DFT results

At the r²SCAN+rVV10 shifted to the HSE06 gap level, C6H8ClNO2 (P-1) shows a RI at 589 nm (almost normal to the bc plane) of 1.58, a n (λ = 589 nm, E at 30° to c) of 1.89 and a refractive index at 589 nm in a direction 14° from the b axis of 1.97.
At the r²SCAN+rVV10 level, monoclinic Cs2ZnPH (P2_1/m, no. 11) shows a Cs 5p orbital occupancy per atom of 6.0, a mean energy of the filled cesium 5p states measured from the valence band edge of -9.21 eV, a Zn 3d orbital occupancy per atom of 10, a mean energy of the filled zinc 3d states measured from the valence band edge of -6.45 eV, a P 3p orbital occupancy per atom of 4.8 and a mean energy of the filled phosphorus 3p states measured from the valence band edge of -0.82 eV.
According to r²SCAN, BaCaZn3 (Cmcm) has a K_0 of 32 GPa.
According to r²SCAN+rVV10, monoclinic La6BiP2S3 (C2/m, no. 12) has a cell volume per atom of 27.9 Å^3/atom.